polar orthorhombic hafnium dioxide (space group Pca2_1), oxygen–hafnium divacancy (V_O–V_Hf), charge -3, spin 1/2, on the O site with 3 Hf at a mean 2.10 Å, about C1 symmetry, nucleus: O with 4 Hf at 2.11 to 2.30 Å, 2.22 Å from the atom with the most spin by HSE06 hybrid DFT (remark: the electron may be partly the host's own) => ¹⁷O A-tensor eigenvalue of smallest magnitude -16.5 MHz, intermediate-magnitude principal value of the ¹⁷O hyperfine tensor -16.8 MHz, oxygen-17 hyperfine interaction tensor eigenvalue farthest from zero -33.0 MHz, core-polarization contribution to the ¹⁷O isotropic hyperfine coupling constant 3.39 MHz
alpha-quartz silicon dioxide (space group P3_221), Al on the Si site, charge 0, spin 1/2, about C1 symmetry, nucleus: O with 1 Si at 1.67 Å and 1 Al at 1.83 Å, with the most spin by HSE06 hybrid DFT (remark: HSE06, which gave the structure, may spread the hole too far) => ¹⁷O A-tensor eigenvalue of smallest magnitude 65.7 MHz, intermediate-magnitude principal value of the ¹⁷O hyperfine tensor 66.2 MHz, oxygen-17 hyperfine interaction tensor eigenvalue farthest from zero -262 MHz, core-polarization contribution to the ¹⁷O isotropic hyperfine coupling constant 91.3 MHz